{"formula": "•O=Hf2 center near the interface of a-HfO2 with single-layer MoS2", "case": "1.2 Å from interface 1 on the amorphous HfO2 side", "xc": "HSE06+D3(BJ)", "remark": "one site in one model; this method missed its lab check", "vertical level above valence band of monolayer MoS2 (charge 0 to -1) [eV]": 1.77, "structural relaxation energy after vertical charging, q = 0 to q = -1 [eV]": 1.34, "configuration coordinate displacement ΔQ for the 0/-1 transition [amu^½ Å]": 7.0}